DFT results

When ordered In₀.₁₂₅Ga₀.₇₅Al₀.₁₂₅ [P4/mmm] is calculated with DFT (r2SCAN), the electrons per atom (filled shells, In 5s) is 1.1, the band centre from the Fermi level (filled shells, In 5s) is -4.76 eV, the electrons per atom (filled shells, In 5p) is 1.7, the band centre from the Fermi level (filled shells, In 5p) is -4.52 eV, the electrons per atom (filled shells, Ga 4s) is 1.2 and the band centre from the Fermi level (filled shells, Ga 4s) is -5.24 eV.
When C₆H₁₂N₂O₆P₂Zn₂ [P2₁/c] is calculated with r2SCAN+rVV10, the electrons per atom (filled shells, C 2p) is 3.0, the band centre from the valence band top (filled shells, C 2p) is -4.64 eV, the electrons per atom (filled shells, P 3p) is 1.3, the band centre from the valence band top (filled shells, P 3p) is -4.99 eV, the electrons per atom (filled shells, O 2p) is 5.1 and the band centre from the valence band top (filled shells, O 2p) is -2.59 eV.
We ran DFT (r2SCAN) on RhPd5In2 [Pbam] and found that its electrons per atom (filled shells, In 5p) is 1.9 and its band centre from the Fermi level (filled shells, In 5p) is -3.64 eV.
We ran DFT (r2SCAN) on AlPtRhHf [I4̄m2] and found that its electrons per atom (filled shells, Hf 5d) is 3.0, its band centre from the Fermi level (filled shells, Hf 5d) is -3.69 eV, its electrons per atom (filled shells, Rh 4d) is 8.3, its band centre from the Fermi level (filled shells, Rh 4d) is -3.22 eV, its electrons per atom (filled shells, Pt 5d) is 8.9 and its band centre from the Fermi level (filled shells, Pt 5d) is -4.61 eV.
When zinc diphosphide [Pna2₁] is calculated with DFT (r2SCAN), the electrons per atom (filled shells, Zn 3d) is 10, the band centre from the valence band top (filled shells, Zn 3d) is -6.68 eV, the electrons per atom (filled shells, P 3p) is 3.8 and the band centre from the valence band top (filled shells, P 3p) is -3.44 eV.
When AlLiNa₂P₂ [Cmce] is calculated with DFT (r2SCAN), the electrons per atom (filled shells, Al 3p) is 2.0, the electrons per atom (filled shells, P 3p) is 4.4 and the band centre from the valence band top (filled shells, P 3p) is -1.70 eV.
When HfRbCsCl₆ [P3̄1c] is calculated with r2SCAN+rVV10, the electrons per atom (filled shells, Cs 5p) is 6.0, the band centre from the valence band top (filled shells, Cs 5p) is -5.95 eV, the electrons per atom (filled shells, Rb 4p) is 6.0, the band centre from the valence band top (filled shells, Rb 4p) is -8.49 eV, the electrons per atom (filled shells, Hf 5d) is 2.4 and the electrons per atom (filled shells, Cl 3p) is 5.5.
We ran r2SCAN+rVV10 on Sn₅BiTe₄ [I4/mmm] and found that its electrons per atom (filled shells, Sn 5p) is 2.1, its electrons per atom (filled shells, Te 5s) is 1.8, its band centre from the Fermi level (filled shells, Te 5s) is -11.53 eV, its electrons per atom (filled shells, Te 5p) is 4.3 and its band centre from the Fermi level (filled shells, Te 5p) is -3.07 eV.
When Co₁₇Sm₂H₃ [R3̄m] is calculated with DFT (r2SCAN), the electrons per atom (filled shells, Sm 5d) is 2.5, the band centre from the Fermi level (filled shells, Sm 5d) is -3.07 eV, the electrons per atom (filled shells, Co 3d) is 7.8, the band centre from the Fermi level (filled shells, Co 3d) is -2.72 eV, the electrons per atom (filled shells, H 1s) is 1.2 and the band centre from the Fermi level (filled shells, H 1s) is -7.28 eV.
When MnTi5Se10 [P-1] is calculated with DFT (r2SCAN), the electrons per atom (filled shells, Mn 3d) is 5.4, the band centre from the Fermi level (filled shells, Mn 3d) is -3.62 eV, the electrons per atom (filled shells, Ti 3d) is 2.7, the band centre from the Fermi level (filled shells, Ti 3d) is -3.03 eV, the electrons per atom (filled shells, Se 4p) is 4.6 and the band centre from the Fermi level (filled shells, Se 4p) is -3.43 eV.
We ran DFT (r2SCAN) on W2Mo [Fmmm] and found that its electrons per atom (filled shells, W 5d) is 4.9, its band centre from the Fermi level (filled shells, W 5d) is -3.22 eV, its electrons per atom (filled shells, Mo 4d) is 5.2 and its band centre from the Fermi level (filled shells, Mo 4d) is -3.07 eV.
We ran DFT (r2SCAN) on GaPSeS₃ [P1] and found that its electrons per atom (filled shells, Ga 4s) is 1.0, its band centre from the valence band top (filled shells, Ga 4s) is -7.50 eV, its electrons per atom (filled shells, Ga 4p) is 1.7, its electrons per atom (filled shells, P 3p) is 2.9, its electrons per atom (filled shells, Se 4p) is 4.3 and its band centre from the valence band top (filled shells, Se 4p) is -2.05 eV.